Q: What does r²SCAN+rVV10 give for CeHCl5 (C2/c)?
A: The avg. Bader vol. (Ce) is 18.0 Å^3, the avg. Bader vol. (H) is 2.6 Å^3 and the avg. Bader vol. (Cl) is 32.4 Å^3.

Q: What does r2SCAN give for LaScSn (I4/mmm)?
A: The Sc quadrupolar coupling constant CQ (absolute value) is 3.86 MHz, the highest pure quadrupole resonance frequency of scandium is 0.794 MHz, the EFG tensor eigenvalue Vzz for Sn is -0.60 ×10²¹ V/m² and the EFG asymmetry (Sn) is 0.00.